Calculated properties

alpha-Al2O3, Pt_i, charge 0, atom: Al with 3 O at 1.73 to 1.83 Å and 1 Pt at 2.20 Å, 2.2 Å from the defect
functional: r2SCAN ΔSCF
remark: such values missed their lab check, which had only other elements
Al 2p core-electron binding energy shift (ΔCEBE) relative to the pristine lattice: -0.61 eV
Al 2p BE shift due to initial-state effects, relative to the perfect lattice: -0.26 eV
core-hole screening component of the aluminum 2p XPS chemical shift vs. the defect-free crystal: -0.35 eV

Al0.25Ga0.75N coherently grown on (0001)-oriented GaN, Al atom (bonded to 1 H at 1.76 Å and 4 N at 1.93 to 2.00 Å; bonded to the added H; 0.9 Å into the Al0.25Ga0.75N from the interface at the N face (000-1) of GaN) at interstitial H (charge -1; 0.3 Å into the Al0.25Ga0.75N from the interface at the N face (000-1) of GaN) in a stack
functional: PBEsol ΔSCF on HSE06 geometries
remark: atoms' shifts narrowly missed their lab check; one small model of the interface; the alloy is an ordered stand-in; the frozen core made Al's shifts 12% off in test molecules
Al 2p binding energy shift with respect to the same atom without the defect: -0.62 eV
initial-state Al 2p binding energy shift relative to the same atom in the defect-free structure: -0.53 eV
Al 2p chemical shift due to final-state effects, relative to the same atom in the defect-free system: -0.09 eV